DFT results

| crystal | symmetry | system | method | calculated band-gap energy [eV] |
|---|---|---|---|---|
| Ra2ZnSeO6 | Fm-3m | on the lattice of Ra2ZnTeO6 | M11-L | 0.00 |
| Cu3Ag | I4/mmm, #139 | constrained to the Pd3Ag lattice | hybrid DFT (HSE06) | 0.00 |